DFT results

HISS predicts that a Si dangling bond (backed by three Si, a centre of the Pb family) with N in place of the Si near the interface of SiO2 on Si0.75Ge0.25(110) pseudomorphic to Si (z = 1.0 Å into Si0.75Ge0.25, with z = 0 at interface 1) (remark: one site in one model; one charge is only metastable; the same calculation in HSE06 missed its lab check) has a transition level above valence band of Si0.75Ge0.25 (0/-2) of 1.88 eV.